Simulation summary

Zn interstitial at the a-SiO2/a-InGaZnO4 interface, structural model 2, site in a-SiO2 at 0.7 Å from interface no. 1, coordinated by 4 O in the +2 state and by 4 O in the 0 state by HISS (remark: one site in one model; includes a wider rearrangement of the stack; not converged with the cell's size; the same calculation in HSE06 missed its lab check) => ε(+2/0) − E_VBM, a-InGaZnO4 3.03 eV